## AlNi2Hf2As (space group I-42d, #122)
DFT-PBEsol results
elastic tensor component C33: 252.3 GPa
elastic tensor component C44: 81.45 GPa
highest Γ-point phonon frequency of the simulation cell: 337.1 cm^-1
Poisson's ratio ν_H in the Hill approximation: 0.264
aggregate compressional wave velocity V_P: 5.147 km s⁻¹
shear sound speed (polycrystalline): 2.913 km s⁻¹

## TaNi2Al5 (space group I4/mmm)
DFT-PBEsol results
elastic tensor component C33: 234.9 GPa
elastic tensor component C44: 110.4 GPa
Poisson's ratio ν_H in the Hill approximation: 0.247
aggregate compressional wave velocity V_P: 6.433 km s⁻¹
shear sound speed (polycrystalline): 3.728 km s⁻¹
elastic-constant Debye temperature T_D: 514.9 K

## Ca2LaZn3 (space group P4/mmm)
DFT-PBEsol results
elastic tensor component C33: 63.88 GPa
elastic tensor component C44: 31.59 GPa
Poisson's ratio ν_H in the Hill approximation: 0.247
aggregate compressional wave velocity V_P: 3.923 km s⁻¹
shear sound speed (polycrystalline): 2.275 km s⁻¹
elastic-constant Debye temperature T_D: 260.1 K

## InSc4C2S (space group P-6m2, #187)
DFT-PBEsol results
elastic tensor component C33: 202.3 GPa
elastic tensor component C44: 54.22 GPa
Poisson's ratio ν_H in the Hill approximation: 0.233
aggregate compressional wave velocity V_P: 6.630 km s⁻¹
shear sound speed (polycrystalline): 3.911 km s⁻¹
elastic-constant Debye temperature T_D: 506.2 K

## Ga2Zn2Ca2Ba (space group R-3m, #166)
DFT-PBEsol results
elastic tensor component C33: 34.41 GPa
elastic tensor component C44: 22.66 GPa
Poisson's ratio ν_H in the Hill approximation: 0.237
aggregate compressional wave velocity V_P: 3.771 km s⁻¹
shear sound speed (polycrystalline): 2.214 km s⁻¹
elastic-constant Debye temperature T_D: 246.8 K

## ZnPd8Mg2 (space group P4/mmm, #123)
optPBE-vdW results
elastic tensor component C33: 132.5 GPa
elastic tensor component C44: 55.28 GPa
Poisson's ratio ν_H in the Hill approximation: 0.381

## Sc4C2F3 (space group P-3m1, #164)
rVV10 results
elastic tensor component C33: 70.53 GPa
elastic tensor component C44: 20.35 GPa
Poisson's ratio ν_H in the Hill approximation: 0.246

## Ir3Ti2Ca (space group P4/mmm, #123)
DFT-PBEsol results
elastic tensor component C33: 267.3 GPa
elastic tensor component C44: 65.99 GPa
Poisson's ratio ν_H in the Hill approximation: 0.296
aggregate compressional wave velocity V_P: 4.570 km s⁻¹
shear sound speed (polycrystalline): 2.460 km s⁻¹
elastic-constant Debye temperature T_D: 323.2 K

## BiInRbCsI6 (space group R3, #146)
DFT-PBEsol results
elastic tensor component C33: 12.11 GPa
elastic tensor component C44: 7.95 GPa
highest Γ-point phonon frequency of the simulation cell: 108.6 cm^-1
energy of mixing ΔE_mix (reference states: Cs2InBiI6 and Rb2InBiI6, both in space group R3): 1.162 meV per atom
Poisson's ratio ν_H in the Hill approximation: 0.347
aggregate compressional wave velocity V_P: 2.006 km s⁻¹

## Ti3Ru2Pt (space group P4/mmm)
DFT-PBEsol results
elastic tensor component C33: 311.9 GPa
elastic tensor component C44: 80.73 GPa
Poisson's ratio ν_H in the Hill approximation: 0.347
aggregate compressional wave velocity V_P: 5.624 km s⁻¹
shear sound speed (polycrystalline): 2.721 km s⁻¹
elastic-constant Debye temperature T_D: 373.2 K

## W4Ta3N7 (space group P-6m2, #187)
DFT-PBEsol results
elastic tensor component C33: 765.7 GPa
elastic tensor component C44: 163.6 GPa
Poisson's ratio ν_H in the Hill approximation: 0.273

## MgCd4O5 (space group I4/mmm)
DFT-PBEsol results
elastic tensor component C33: 218.0 GPa
elastic tensor component C44: 53.66 GPa
Poisson's ratio ν_H in the Hill approximation: 0.334
aggregate compressional wave velocity V_P: 5.414 km s⁻¹
shear sound speed (polycrystalline): 2.701 km s⁻¹
elastic-constant Debye temperature T_D: 390.4 K